Calculated properties

At the DFT-r2SCAN level, Ge1 In2 Y5 in I4/mcm shows an Y 4d PDOS per atom integrated over occupied states of 1.9, a band center ε_4d − EF of occupied Y states of -1.57 eV, an In 5s PDOS per atom integrated over occupied states of 1.1, a band center ε_5s − EF of occupied In states of -5.91 eV, an In 5p PDOS per atom integrated over occupied states of 2.5 and a band center ε_5p − EF of occupied In states of -1.81 eV.
At the DFT-r2SCAN level, K2 Mg1 Np1 O6 in Fm-3m shows an O 2p PDOS per atom integrated over occupied states of 4.7 and a band center ε_2p − EF of occupied O states of -2.11 eV.
At the DFT-r2SCAN level, Fe8 La1 V4 in I4/mmm shows a La 5d PDOS per atom integrated over occupied states of 2.7, a band center ε_5d − EF of occupied La states of -2.50 eV, a La 4f PDOS per atom integrated over occupied states of 0.2, a band center ε_4f − EF of occupied La states of -1.75 eV, a V 3d PDOS per atom integrated over occupied states of 3.9 and a band center ε_3d − EF of occupied V states of -2.13 eV.
According to DFT-r2SCAN, Ni4 Sn2 Y3 in C2/m has an Y 4d PDOS per atom integrated over occupied states of 2.1, a band center ε_4d − EF of occupied Y states of -2.30 eV, a Ni 3d PDOS per atom integrated over occupied states of 8.9, a band center ε_3d − EF of occupied Ni states of -1.85 eV, a Sn 5s PDOS per atom integrated over occupied states of 1.3 and a band center ε_5s − EF of occupied Sn states of -8.32 eV.
At the DFT-r2SCAN level, terbium(III) sulfide (Tb2S3) in Pnma shows a Tb 5d PDOS per atom integrated over occupied states of 1.8, a S 3p PDOS per atom integrated over occupied states of 4.7 and an occupied S 3p band centre relative to the VBM of -2.26 eV.
At the DFT-r2SCAN level, La2CuAu3 in Fmmm shows an Au 5d PDOS per atom integrated over occupied states of 9.6 and a band center ε_5d − EF of occupied Au states of -4.88 eV.
At the DFT-r2SCAN level, Ba1 Hg2 Na6 in P4/mmm shows a Ba 5p PDOS per atom integrated over occupied states of 6.0, a band center ε_5p − EF of occupied Ba states of -14.61 eV, a Hg 5d PDOS per atom integrated over occupied states of 10 and a band center ε_5d − EF of occupied Hg states of -7.56 eV.
At the DFT-r2SCAN level, NbCo2B2 in I4/mmm shows a Nb 4d PDOS per atom integrated over occupied states of 4.0, a band center ε_4d − EF of occupied Nb states of -3.48 eV, a Co 3d PDOS per atom integrated over occupied states of 7.8, a band center ε_3d − EF of occupied Co states of -2.31 eV, a B 2p PDOS per atom integrated over occupied states of 2.7 and a band center ε_2p − EF of occupied B states of -4.31 eV.
At the r2SCAN+U level, Ag2PbNpBr8 in P-1 shows an Ag 4d PDOS per atom integrated over occupied states of 9.9, an occupied Ag 4d band centre relative to the VBM of -2.19 eV, a Pb 6s PDOS per atom integrated over occupied states of 2.0, an occupied Pb 6s band centre relative to the VBM of -7.08 eV, a Pb 6p PDOS per atom integrated over occupied states of 1.3 and a Np 6d PDOS per atom integrated over occupied states of 2.2.
According to DFT-r2SCAN, CsGa7 in R-3m has a Cs 5p PDOS per atom integrated over occupied states of 5.9, a band center ε_5p − EF of occupied Cs states of -10.16 eV, a Ga 4s PDOS per atom integrated over occupied states of 1.1, a band center ε_4s − EF of occupied Ga states of -6.67 eV, a Ga 4p PDOS per atom integrated over occupied states of 2.0 and a band center ε_4p − EF of occupied Ga states of -3.88 eV.
According to DFT-r2SCAN, Cu2 K1 Nb1 S4 in Ama2 has a K 3p PDOS per atom integrated over occupied states of 6.0, an occupied K 3p band centre relative to the VBM of -13.99 eV, a Cu 3d PDOS per atom integrated over occupied states of 9.6, an occupied Cu 3d band centre relative to the VBM of -2.17 eV, a Nb 4d PDOS per atom integrated over occupied states of 4.1 and a S 3p PDOS per atom integrated over occupied states of 4.7.
At the DFT-r2SCAN level, Bi1 Hf1 P1 Ti1 in P-3m1 shows a Bi 6p PDOS per atom integrated over occupied states of 3.6, a band center ε_6p − EF of occupied Bi states of -2.92 eV, a P 3p PDOS per atom integrated over occupied states of 3.8 and a band center ε_3p − EF of occupied P states of -4.28 eV.
At the r2SCAN+rVV10 level, K2 Pb1 S4 Th1 in P2/m shows a K 3p PDOS per atom integrated over occupied states of 6.0, an occupied K 3p band centre relative to the VBM of -13.31 eV, a Pb 6s PDOS per atom integrated over occupied states of 1.9, an occupied Pb 6s band centre relative to the VBM of -6.38 eV, a Pb 6p PDOS per atom integrated over occupied states of 1.5 and a Th 6d PDOS per atom integrated over occupied states of 2.2.
At the r2SCAN+rVV10 level, Ca2 Pb1 Se3 in Immm shows a Pb 6s PDOS per atom integrated over occupied states of 1.9, an occupied Pb 6s band centre relative to the VBM of -6.89 eV, a Pb 6p PDOS per atom integrated over occupied states of 1.6, a Se 4p PDOS per atom integrated over occupied states of 5.1 and an occupied Se 4p band centre relative to the VBM of -1.97 eV.
According to DFT-r2SCAN, Hf5 Sc1 Zr6 in Cmmm has a Sc 3d PDOS per atom integrated over occupied states of 1.7, a band center ε_3d − EF of occupied Sc states of -1.20 eV, a Hf 5d PDOS per atom integrated over occupied states of 3.0, a band center ε_5d − EF of occupied Hf states of -1.45 eV, a Zr 4d PDOS per atom integrated over occupied states of 3.2 and a band center ε_4d − EF of occupied Zr states of -1.40 eV.
At the DFT-r2SCAN level, Cu16 Mg6 Si7 in Fm-3m shows a Cu 3d PDOS per atom integrated over occupied states of 9.8, a band center ε_3d − EF of occupied Cu states of -3.95 eV, a Si 3p PDOS per atom integrated over occupied states of 3.8 and a band center ε_3p − EF of occupied Si states of -4.28 eV.
According to DFT-r2SCAN, Ba1 Ga2 Zn4 in Cmmm has a Ga 4p PDOS per atom integrated over occupied states of 3.2 and a band center ε_4p − EF of occupied Ga states of -2.69 eV.
According to r2SCAN+rVV10, Au1 C1 Cl1 O1 in Cmcm has an Au 5d PDOS per atom integrated over occupied states of 9.4, an occupied Au 5d band centre relative to the VBM of -3.26 eV, a C 2p PDOS per atom integrated over occupied states of 2.1, an occupied C 2p band centre relative to the VBM of -6.71 eV, an O 2p PDOS per atom integrated over occupied states of 4.3 and an occupied O 2p band centre relative to the VBM of -6.65 eV.
According to r2SCAN+rVV10, FePd2Te6 in C2/m has a Te 5p PDOS per atom integrated over occupied states of 4.2 and a band center ε_5p − EF of occupied Te states of -3.40 eV.
According to r2SCAN+rVV10, As2 In2 Sr1 in P2/m has an In 5s PDOS per atom integrated over occupied states of 1.1, an occupied In 5s band centre relative to the VBM of -5.72 eV, an In 5p PDOS per atom integrated over occupied states of 1.8, an As 4s PDOS per atom integrated over occupied states of 1.6, an occupied As 4s band centre relative to the VBM of -10.66 eV and an As 4p PDOS per atom integrated over occupied states of 4.1.
At the DFT-r2SCAN level, Au1 Nb14 W1 in Cmmm shows a Nb 4d PDOS per atom integrated over occupied states of 4.2, a band center ε_4d − EF of occupied Nb states of -1.76 eV, a W 5d PDOS per atom integrated over occupied states of 5.0, a band center ε_5d − EF of occupied W states of -1.96 eV, an Au 5d PDOS per atom integrated over occupied states of 9.4 and a band center ε_5d − EF of occupied Au states of -5.67 eV.
At the DFT-r2SCAN level, O1 Pd1 Sc3 in I4/mcm shows a Sc 3d PDOS per atom integrated over occupied states of 1.8, a band center ε_3d − EF of occupied Sc states of -1.84 eV, a Pd 4d PDOS per atom integrated over occupied states of 9.2, a band center ε_4d − EF of occupied Pd states of -3.35 eV, an O 2p PDOS per atom integrated over occupied states of 5.0 and a band center ε_2p − EF of occupied O states of -6.72 eV.
According to DFT-r2SCAN, Mn2 Sc1 Sn2 in I4/mmm has a Sc 3d PDOS per atom integrated over occupied states of 1.9, a band center ε_3d − EF of occupied Sc states of -1.64 eV, a Mn 3d PDOS per atom integrated over occupied states of 5.6, a band center ε_3d − EF of occupied Mn states of -3.34 eV, a Sn 5s PDOS per atom integrated over occupied states of 1.4 and a band center ε_5s − EF of occupied Sn states of -8.37 eV.
At the r2SCAN+rVV10 level, Ag1 Ba2 Sb4 Zn3 in P-4m2 shows a Ba 5p PDOS per atom integrated over occupied states of 6.0, a band center ε_5p − EF of occupied Ba states of -14.32 eV, an Ag 4d PDOS per atom integrated over occupied states of 9.9, a band center ε_4d − EF of occupied Ag states of -5.14 eV, a Zn 3d PDOS per atom integrated over occupied states of 10 and a band center ε_3d − EF of occupied Zn states of -7.91 eV.
At the DFT-r2SCAN level, MgPd4Sn3 in I4/mmm shows a Pd 4d PDOS per atom integrated over occupied states of 9.5, a band center ε_4d − EF of occupied Pd states of -3.42 eV, a Sn 5s PDOS per atom integrated over occupied states of 1.4, a band center ε_5s − EF of occupied Sn states of -7.80 eV, a Sn 5p PDOS per atom integrated over occupied states of 2.7 and a band center ε_5p − EF of occupied Sn states of -3.94 eV.
At the DFT-r2SCAN level, Al3 C3 V2 W4 in C2/c shows a C 2p PDOS per atom integrated over occupied states of 3.2 and a band center ε_2p − EF of occupied C states of -5.96 eV.
At the r2SCAN+rVV10 level, Bi2ZnTiO6 in P4mm shows a Ti 3d PDOS per atom integrated over occupied states of 2.0, an occupied Ti 3d band centre relative to the VBM of -4.67 eV, an O 2p PDOS per atom integrated over occupied states of 5.0 and an occupied O 2p band centre relative to the VBM of -3.71 eV.
At the DFT-r2SCAN level, Au2 Mg1 O16 S4 in Fdd2 shows an Au 5d PDOS per atom integrated over occupied states of 8.9, an occupied Au 5d band centre relative to the VBM of -3.33 eV, a S 3p PDOS per atom integrated over occupied states of 1.2, an occupied S 3p band centre relative to the VBM of -6.28 eV, an O 2p PDOS per atom integrated over occupied states of 4.8 and an occupied O 2p band centre relative to the VBM of -3.19 eV.
At the DFT-r2SCAN level, Mg2Ta2Ir3 in R-3m shows a Ta 5d PDOS per atom integrated over occupied states of 3.9, a band center ε_5d − EF of occupied Ta states of -3.52 eV, an Ir 5d PDOS per atom integrated over occupied states of 8.1 and a band center ε_5d − EF of occupied Ir states of -3.49 eV.
At the DFT-r2SCAN level, Cu4In3Sn in Pmm2 shows a Sn 5s PDOS per atom integrated over occupied states of 1.6, a band center ε_5s − EF of occupied Sn states of -7.01 eV, a Sn 5p PDOS per atom integrated over occupied states of 2.8 and a band center ε_5p − EF of occupied Sn states of -3.55 eV.
At the r2SCAN+rVV10 level, Li1 Pa1 S5 Sn2 in Cmc21 shows a Pa 6d PDOS per atom integrated over occupied states of 2.7, a Pa 5f PDOS per atom integrated over occupied states of 1.6, an occupied Pa 5f band centre relative to the VBM of -2.25 eV, a Sn 5s PDOS per atom integrated over occupied states of 1.8, an occupied Sn 5s band centre relative to the VBM of -5.50 eV and a Sn 5p PDOS per atom integrated over occupied states of 1.6.
According to DFT-r2SCAN, Ga1 Pt2 Sc1 in Cmcm has a Sc 3d PDOS per atom integrated over occupied states of 1.8, a band center ε_3d − EF of occupied Sc states of -2.63 eV, a Pt 5d PDOS per atom integrated over occupied states of 9.0, a band center ε_5d − EF of occupied Pt states of -3.43 eV, a Ga 4s PDOS per atom integrated over occupied states of 1.3 and a band center ε_4s − EF of occupied Ga states of -7.03 eV.